Computed values

Task: estimate the DFT (PBEsol) result for Al4PtCo5La2 in Cmmm.
Answer: DOS near EF (about ±0.4 eV) 0.983 states/eV per atom, spin polarization near the Fermi level -5.90 %, polycrystalline shear modulus in the Voigt-Reuss-Hill approximation 73.12 GPa, E_Hill 186.0 GPa, maximum zone-centre vibrational frequency of the computational cell 411.5 cm^-1 and highest spin magnetic moment among all atomic sites 0.262 μ_B

Q: What does vdW-DF-C09 give for Au4Ru4MoTa3 in Imm2?
A: The DOS near EF (about ±0.4 eV) is 0.621 states/eV per atom.

Q: What does HSE06 hybrid DFT give for Ti3W6AlTa2 in Imm2?
A: The DOS near EF (about ±0.4 eV) is 0.689 states/eV per atom and the alloy formation enthalpy from the Imm2 parent compounds TaW2Ti and AlW2Ti is 28.61 meV/atom.

Task: estimate the DFT (PBEsol) result for TiGe in P21/m.
Answer: DOS near EF (about ±0.4 eV) 0.525 states/eV per atom and maximum zone-centre vibrational frequency of the computational cell 312.2 cm^-1